Task: estimate the r2SCAN result for an O atom (bonded to 3 Ga; 3.80 Å from the defect) at interstitial H (charge -1; as H on metal; nearest metals Ga at 1.7 Å, Ga at 1.8 Å, Ga at 2.3 Å, Ga at 2.8 Å and In at 3.3 Å) in a-In-Ga-O (cation ratio In:Ga = 1:5) (remark: such values missed their lab check; a learned potential made the glass; usually not the lowest form at this charge).
Answer: electric quadrupole coupling constant C_Q of the O-17 nucleus 5.48 MHz and EFG tensor asymmetry 0.30

Task: estimate the PBEsol + dilute-defect thermodynamics result for monoclinic AlCu [C2/m, no. 12] (0.2 at.% excess Al, cell with β = 125°) (remark: the same calculation in r2SCAN missed its lab check on diffusion in compounds).
Answer: E$_a$,eff for V_Al-mediated diffusion along [001] at 300 °C (formation + migration) 2.21 eV, E$_a$,eff for V_Cu-mediated diffusion along [001] at 300 °C (formation + migration) 1.43 eV, effective activation energy of Al interstitial diffusion along the c axis at 300 °C (formation + migration) 1.77 eV and effective activation energy of Cu interstitial diffusion along the c axis at 300 °C (formation + migration) 2.39 eV

Q: What does harmonic transition-state theory on r2SCAN+rVV10//rev-vdW-DF2 give for the reaction Ru(PhEt)(chd)* → Ru(cyclo[C(CHCH3)CHCHCHCHCH])(chd)* + H* on Ru(0001) precovered with 3.8 NH per nm² (1.59 nm² cell, PhEt: ethylbenzene, chd: 1,3-cyclohexadiene) (remark: the same calculation in rev-vdW-DF2 missed its lab check on clean surfaces' barriers; may be too fast, as any rise to the separated fragments isn't counted)?
A: The base-10 logarithm of the forward reaction rate constant in s⁻¹ at 200 °C is 9.4, the base-10 logarithm of the forward reaction rate constant in s⁻¹ at 300 °C is 10.0 and the base-10 logarithm of the forward reaction rate constant in s⁻¹ at 400 °C is 10.5.

Task: estimate the harmonic transition-state theory on RPBE//rev-vdW-DF2 result for the reaction Ni(EtCp)* → Ni(cyclo[C(CHCH3)CHCHCHCH])* + H* on Al/Ni-terminated NiAl(110).
Answer: base-10 logarithm of the forward reaction rate constant in s⁻¹ at 200 °C 2.0, base-10 logarithm of the forward reaction rate constant in s⁻¹ at 300 °C 3.9, base-10 logarithm of the forward reaction rate constant in s⁻¹ at 400 °C 5.3 and log10 of the site-normalized backward rate constant in s⁻¹ at unit coverages, 300 °C 11.0